Calculated properties

| compound | space group | system | functional | remark | result |
|---|---|---|---|---|---|
| HfZrO4 | Pc | vacancy of O next to a vacancy of O, an ordered alloy, in its lowest form at each charge | DD-r2SCAN | the pair may not be bound; its two charges lie on unlike sites or axes; not checked against measurements | trap level E$_t$ − E$_v$ (2+/4+) 4.08 eV; linear pressure coefficient of ε(+4/+2) − E$_{VBM}$ -5 meV/GPa; pressure dependence of the (+4/+2) level depth below E$_C$, d(E$_C$ − E$_T$)/dP 19 meV/GPa |
| aqueous ligand exchange [Al(H$_2$O)$_6$]³⁺ + C$_4$H$_5$NO$_4$²⁻ → [Al(C$_4$H$_5$NO$_4$)(H$_2$O)$_3$]⁺ + 3 H$_2$O | - | ligand, in any protonation state: iminodiacetate | PBE0-D3(BJ)/SMD//B3LYP-D4 with no outer waters | the same calculation in ωB97M-V/SMD missed its lab check; the method's mean absolute error on like measurements is 8.8 log units | log₁₀ K$_{bind}$ (25 °C) 31.1 |
| gas-phase dissociative electron attachment e⁻ + InMe → In⁻ + CH3 | - | - | B2GP-PLYP-D3(BJ)//ωB97X-D3(BJ) | not checked against measurements; an atom's spin-orbit lowering may be too small | 0 K thermochemical limit for the reaction 1.94 eV |
| a 4-atom Cu cluster on Si(100)-(2×1), with one NH2 and one H on each dimer, and every NH2 on the same side of the row | - | lowest form found, unreacted with the surface | rev-vdW-DF2 | the same calculation in r2SCAN+rVV10 missed its lab check; may include a change of the surface itself; an atom lies within the surface; rests on an intact structure that is metastable against reacting with the surface | formation energy per atom with respect to bulk metal 1.11 eV; E$_{bind}$ per atom, free-atom reference (positive = stable) 2.49 eV; energy cost of dividing into two surface-bound clusters with 2 and 2 atoms 0.61 eV |
| clean RuAl(110) | - | Zr atom (bonded to 4 Cl, and to Ru of the surface) of intact adsorbed ZrCl4, coverage 1.00 per nm² | RPBE ΔSCF on r2SCAN+rVV10 geometries | not checked against measurements; less sure for a transition metal in a compound | XPS chemical shift of Zr 3d5/2 vs. Zr bonded to 4 Cl in ZrCl$_4$(g) (adsorbate-free surface work function added) -4.32 eV |
| H at an interstitial site in a-In$_2$O$_3$ | - | charge -1, as a hydroxyl whose O is bonded to In at 2.19 Å, In at 2.24 Å, In at 2.28 Å, with the next O 1.56 Å from H | r2SCAN meta-GGA | a learned potential made the glass; this method's wavenumbers just missed their lab check | harmonic wavenumber of the O–H stretching mode 2937 cm-1; O–H bond length 1.004 Å; H Bader charge 0.61 e |
| amorphous Ga-Zn oxide (Ga:Zn = 1:2) | - | Zn atom (neighbours O at 1.92, 1.93 and 1.93 Å; nearest metal Zn at 2.91 Å; 2.05 Å from the defect) at an O vacancy (charge +1; the missing O was bonded to 4 Zn; nearest metals Zn at 1.8 Å, Zn at 2.0 Å, Zn at 2.1 Å, Ga at 2.9 Å and Zn at 3.0 Å) | LAK on r2SCAN geometries | not checked against measurements; a learned potential made the glass; the isotropic part lacks core polarization; this form is never the stable one in HSE06 | Fermi contact term a$_{iso}$ for ⁶⁷Zn 45.7 MHz; ⁶⁷Zn hyperfine coupling A$_{xx}$ (smallest-magnitude principal value) 41.4 MHz; ⁶⁷Zn hyperfine principal value (intermediate in magnitude) 42.1 MHz; largest-magnitude ⁶⁷Zn A-tensor principal component 53.5 MHz |
| Ru(CH$_2$CHCHCH$_2$)(CO)$_2$ + HCl → RuH(CH$_2$CHCHCH$_2$)Cl(CO)$_2$ (gas phase, oxidative addition) | - | - | transition-state theory with Eckart tunneling on ωB97M-V//ωB97X-D3(BJ) | this method missed its lab check on rates; part of the path wasn't followed, so the barrier may be higher; overstated, as the saddle lies below the reactants; may be far slower at low pressure | log10 of the ratio of reaction rate to collision rate at 100 °C in the high-pressure limit -1.4; log10 of the ratio of reaction rate to collision rate at 200 °C in the high-pressure limit -2.0; log10 of the ratio of reaction rate to collision rate at 300 °C in the high-pressure limit -2.4; log10 of the ratio of reaction rate to collision rate at 400 °C in the high-pressure limit -2.7 |
| a-InGaZnO (In:Ga:Zn = 2:2:1) | - | O atom (neighbours Ga at 1.85 Å (which has 4 O), Ga at 1.91 Å (5 O), In at 2.27 Å (6 O)), defect-free, quenched sample 5 | r2SCAN ΔSCF | not checked against measurements; a learned potential made the glass | O 1s core-level shift (CLS) from the mean O binding energy in the pristine film 0.40 eV |
| OH-terminated α-cristobalite SiO$_2$(101) (4.9 single silanols/nm²) | - | etch step (*CH2)2(*O)SiF + HF(g) + HF(g) → (*CH2)(*O)SiF2 + *CH3 + HF(g) (HF breaking the Si-C back bond, with a second HF as the proton's relay; CH2 in place of two of the site's O neighbours), 1.63 nm² cell | ωB97M-V//r2SCAN+rVV10 | r2SCAN+rVV10 missed its lab check on barriers | intrinsic activation energy (relative to the adsorbed reactant) 2.69 eV; ΔE$_{TS}$ (relative to the separated reactants) 1.61 eV; backward barrier from the adsorbed product state 2.95 eV |
| dissociation of adsorbed AlH into adsorbed Al and H on Ir(111) | - | - | harmonic transition-state theory on rev-vdW-DF2 | this method missed its lab check on barriers; an earlier saddle may be higher | base-10 logarithm of the forward reaction rate constant in s⁻¹ at 200 °C 11.6; base-10 logarithm of the forward reaction rate constant in s⁻¹ at 300 °C 11.9; base-10 logarithm of the forward reaction rate constant in s⁻¹ at 400 °C 12.1; log10 of the reverse rate coefficient in s⁻¹ per surface site at 300 °C, for unit coverages of the reacting species 11.8 |
| two H at a single O vacancy site in amorphous In Zn oxide with In and Zn in the atomic ratio 5:1 | - | Fermi level at the conduction band minimum, against ½O2 and ½H2 | DD-PBE0 | a learned potential made the glass; not checked against measurements | formation energy spread (1σ) over sites at charge +2 0.36 eV; formation energy spread (1σ) over sites at charge 0 0.40 eV |
| monoclinic hafnium oxide | - | hafnium-site lithium, charge -2, spin 1/2, about C1 symmetry, nucleus: O with 1 Li at 1.93 Å and 2 Hf at 1.95 to 2.02 Å, 2.81 Å from the atom with the most spin | DD-PBE0 on HSE06 geometries | this charge is never the stable one | isotropic part of the ¹⁷O hyperfine tensor -5.06 MHz; anisotropic ¹⁷O hyperfine coupling constant b (A∥ = a + 2b) -3.33 MHz; ¹⁷O NQCC 1.40 MHz; integrated spin magnetization in the atom's Voronoi volume 0.018 electrons |
| B_Si with an additional H near the a-SiO$_2$/a-InGaZnO$_4$ interface, model 2 | - | 3.0 Å into the amorphous SiO2 from interface 1 | HSE06 hybrid DFT | one site in one model; includes a wider rearrangement of the stack; not checked against measurements | binding energy of H relative to a free H atom (positive if bound), Fermi level at midgap of amorphous InGaZnO$_4$ 5.03 eV; energy required to remove the H atom to a free atom, with the Fermi level at the CBM of amorphous InGaZnO$_4$ 3.71 eV |
| anatase TiO2 with 1 Er for Ti and 1 F for O in 8 formula units | - | lowest arrangement found, stress-free, space group Cmm2, the ideal anatase cell's axes a ≤ b | PBEsol on r2SCAN+rVV10 geometries | this method missed its lab check | aa component of the electronic dielectric tensor 5.78; b-axis optical permittivity 6.25; ε$_∞$ along c 5.66 |
| adatom on Rh(111) | - | reaction RhCl2* + CO(g) → RhCl2(CO)* at the added Rh atom (originally bonded to 3 Rh), 1.55 nm² cell | RPBE//r2SCAN+rVV10 | not checked against measurements; a state may be metastable; its electronic state is in doubt; r2SCAN+rVV10's magnetism here may be an artefact | energy change on ligand uptake -1.28 eV |
| H interstitial in amorphous Ga-Zn-O (Ga:Zn = 2:1) | - | 168-atom sample no. 1 | HSE06 (relaxed in HSE06) | a learned potential made the glass; the activation energy is too high, to judge by measurements | E$_m$ (long-range, from the deepest site), q = +1 1.37 eV |
| polar orthorhombic HfO$_2$ (space group Pca2_1) with 6.25% of the cations replaced by Y and 3.12% of the anions replaced by F | - | stress-free, one quasi-random Hf30Y2O62F2 cell | r2SCAN meta-GGA | not checked against measurements | a-axis lattice parameter 5.266 Å; lattice constant b 5.049 Å; c lattice parameter 5.086 Å |
| wurtzite AlN co-doped with Be (8.33% of cation sites) and Si (8.33% of cation sites) | - | stress-free, one quasi-random Al40Be4Si4N48 cell, single domain | DFT (PBEsol) | not checked against measurements | stiffness tensor element c$_{11}$ 382 GPa; stiffness tensor element c$_{12}$ 134 GPa; stiffness tensor element c$_{13}$ 106 GPa; stiffness tensor element c$_{33}$ 349 GPa; stiffness tensor element c$_{44}$ 113 GPa |
| Si$_4$O$_5$N$_2$ (amorphous) | - | reaction Si-N + HF → Si-F + H-N of one molecule with one Si-N bond, lowest found in a search over such bonds | PBE0-D3(BJ) on r2SCAN+rVV10 geometries | the same calculation in r2SCAN+rVV10 missed its lab check on reaction energies; a learned potential made the glass | energy change on reaction, starting from the free gas and the gas-free glass (negative when favoured) -2.84 eV |
| the aqueous equilibrium [NbOCl(OH)3(H2O)]⁻ + Cl⁻ + H⁺ ⇌ [NbOCl2(OH)2(H2O)]⁻ + H2O | - | - | DLPNO-CCSD(T)/CBS//B3LYP-D4 plus ωB97M-V/SMD solvation with no outer waters and a literature proton hydration energy | not checked against measurements, and ωB97M-V/SMD's mean absolute error on binding constants is 8.1 log units | log10 equilibrium constant (25 °C) 10.6 |
| a-InGaZnO$_4$ | - | In atom (neighbours O at 2.10, 2.15, 2.17, 2.25, 2.27 and 2.54 Å; nearest metal Ga at 3.00 Å; 3.88 Å from the defect) at an O vacancy holding one H (charge 0; as H on metal; the missing O was bonded to 1 In, 1 Ga and 1 Zn; nearest metals Ga at 1.8 Å, Zn at 2.1 Å, In at 2.5 Å, Zn at 2.7 Å and Zn at 3.2 Å) | r2SCAN meta-GGA | a learned potential made the glass; it may ionize in a larger cell; this form is never the stable one in HSE06 | s-orbital spin population in the atom's PAW sphere 0.007 electrons; p-orbital spin population in the atom's PAW sphere 0.003 electrons; on-site d spin population (PAW sphere) 0.001 electrons |
| gaseous SbEt2 | - | name: diethylantimony | ωB97M-V//ωB97X-D3(BJ) | - | cation energy change on optimisation from the neutral molecule's geometry -0.19 eV; negative-ion energy change on relaxing from the neutral's geometry -0.05 eV |
| tetragonal tin monoxide | - | tin-site bismuth | HSE06 + a hydrogenic model with r2SCAN's band mass | an unsure finite-size correction; spin-orbit coupling matters here, and is left out; this method missed its lab check | trap level E$_t$ − E$_v$ (0/1+) 0.33 eV; trap depth E$_c$ − E$_t$ (0/1+) 0.01 eV |